Task: estimate the PBE+D2 result for MoSeTe [P63mc] (+1% biaxial strain in the (0001) plane, other dimensions held).
Answer: total energy per atom referenced to zero strain 2.774 meV atom⁻¹ and average in-plane stress (tensile positive) 1.896 GPa

Task: estimate the WC result for a sheet of PtZrSnSe6.
Answer: VBM depth below vacuum 5.7 eV

Task: estimate the GFN1-xTB (tight binding) result for In6P5As [Pmm2, orthorhombic].
Answer: V/N 27 A^3/atom

Q: What does r2SCAN+rVV10 give for ordered SnS1.5Se0.5 [Cm, monoclinic] (remark: doubtful: it includes the strain energy of another functional's geometry)?
A: The energy relative to the ordered P21/m structure is 1.444 meV atom⁻¹.